r²SCAN predicts that zinc telluride has an optical dielectric constant of 7.84, a lowest optical phonon frequency at Γ of 176 cm^-1, a wavenumber of the highest vibrational mode at the Brillouin zone center with TO–LO splitting of 204 cm^-1 and a mean infrared-active phonon frequency of 176 cm^-1. In experiments on it, the electronic permittivity is 7.3 (optical dielectric constant).
r²SCAN gives CoGa8Sc2 in P4/mmm a crystal density of 6.60 g cm⁻³, a signed distance to the hull of all other phases (positive above) of -3 meV per atom, an E_coh of 3.69 eV per atom and a total DOS at the Fermi energy of 0.32 per eV per atom.
r²SCAN gives the (112) surface of Hf2Ge in I4/mcm an electron work function of 3.7 eV.
HSE06+D3 gives B1 magnesium selenide a ΔEf of -1.5 eV per atom. Experimentally, it has a formation enthalpy of -272 kJ/mol (NaCl type (B1), 298 K).
r²SCAN predicts that thallium tetrafluoroaluminate in C2/c has an incompressibility of 51 GPa.
HSE06 predicts that two-layer pseudowollastonite (CaSiO3) in C2/c has a computed direct band gap of 6.61 eV.
HSE06 predicts that BeP4Si2Zn in I-4 has a mean atomic volume of 18 Å3/atom.
r2SCAN+rVV10 predicts that molybdenum diphosphide in Cmc21 has a mean atomic volume of 15 Å3/atom.